First-principles data

With HSE06, we obtain for ordered Hf₀.₂₅Zr₀.₅Ti₀.₂₅S₂ [No. 115] a computed band gap of 1.2 eV.
Calculations on zinc-blende gallium antimonide [No. 216] with GGA-PBE yield a volume of 30 Å³/atom.
With GGA-PBEsol, we obtain for Bi₃TiAl₂O₉ [No. 123] (P = 8 GPa) a change in volume of -3.755 %.
Calculations on ScBi₂FeO₆ [No. 146] with PET-OMat-S (machine-learned potential) (remark: not the ground state) yield a shear modulus (Hill average) of 48.31 GPa, a Young's modulus (Hill average) of 125.4 GPa, an elastic constant C11 of 206.2 GPa, an elastic constant C12 of 105.3 GPa, an elastic constant C13 of 50.55 GPa and an elastic constant C33 of 141.6 GPa.
With PET-OMAD-S (machine-learned potential), we obtain for rock-salt YSb [Fm-3m] (remark: without LO-TO splitting) a highest zone-center phonon of 161 cm-1.
Calculations on K₂Hg₃Ge₂S₈ [No. 5] (shear strain of +2.25% between the [001] and [010] directions) with GGA-PBE yield an energy relative to the unstrained cell of 0.373 meV/atom and a shear stress of 0.192 GPa.
With HSE06, we obtain for ordered InP₀.₅As₀.₅ [No. 115] (-1% [001] uniaxial strain) a computed band gap of 0.7 eV.
With GGA-PBEsol, we obtain for LaScP [No. 139] (remark: without LO-TO splitting) a highest zone-center phonon of 273 cm-1.
With LDA, we obtain for ordered Sn₁.₅Ge₀.₅SiN₄ [No. 6] (remark: doubtful: it includes the strain energy of another functional's geometry) a formation energy of -0.4 eV/atom.
With r²SCAN, we obtain for ordered Zn₀.₂₅Hg₀.₇₅Te [No. 8] (remark: doubtful: it includes the strain energy of another functional's geometry) a formation energy of -0.3 eV/atom.
Calculations on ordered MgSn₀.₅Ge₀.₅O₃ [No. 146] with HSE06 yield a computed smallest direct gap of 4.758 eV.
Calculations on mercury sulfide [No. 154] (using the HgSe cell parameters) with HSE06 yield a computed band gap of 2.9 eV. Experimentally, unstrained HgS (α (trigonal)) has a band gap of 2.0 eV.
With revPBE, we obtain for HfTi₃NbN₅ [No. 160] a density of states within about 0.2 eV of the Fermi level of 0.410 states/eV per atom.
Calculations on Ag₆GeCrS₈ [No. 6] (+2% biaxial strain parallel to (010), zero out-of-plane strain) with PET-OMAD-S (machine-learned potential) yield an energy relative to the unstrained cell of 7.400 meV/atom and a mean in-plane stress, positive in tension of 2.657 GPa.
With PET-OMat-S (machine-learned potential), we obtain for NiCdO₄ [No. 74] (P = 9 GPa) (remark: doubtful: it relaxed to a cell whose proportions differ from the given one's by over 8%) a volume of 12 Å³/atom.
With PBE+U, we obtain for NaFeRhF₆ [No. 102] a largest spin moment on one atom of 3.790 μB.
Calculations on Zn₃Al₂Ge₃N₈ [No. 35] (biaxial ε∥ = +1.5%, (001) plane) with GGA-PBEsol yield a volume of 11 Å³/atom.
Calculations on ordered Sn₀.₁₂₅Ge₀.₈₇₅Te [No. 8] with r²SCAN+rVV10 yield a volume of 28 Å³/atom.
Calculations on wurtzite indium nitride (biaxial ε∥ = +3%, (0001) plane) with GFN1-xTB (tight binding) yield an energy relative to the unstrained cell of 12.43 meV/atom and a mean in-plane stress, positive in tension of 3.695 GPa.
With GGA-PBEsol, we obtain for FeNi₂Ge [No. 123] (biaxial ε∥ = -2%, (001) plane) (remark: not the ground state) a magnetic moment of 0.6 μB/atom.
With GGA-PBE, we obtain for ordered In₀.₅Ga₀.₅P₀.₅Sb₀.₅ [No. 25] (biaxial ε∥ = +1.2%, (100) plane) a lowest optical phonon at the zone centre (negative if imaginary) of 56.94 cm⁻¹.
Calculations on spinel zinc indate [No. 227] (+2% [111] uniaxial strain) with LDA yield an electron effective mass of 0.16 m_e.
Calculations on FeCo [No. 221] (using the TiCo cell parameters) with GGA-PBE yield a computed band gap of 0.0 eV. Experimentally, unstrained FeCo (phase not stated) has a band gap of 0 eV (metallic, no gap).
Calculations on TeMoO₆ [No. 123] with LDA (remark: doubtful) yield a density of states within about 0.2 eV of the Fermi level of 0.139 states/eV per atom.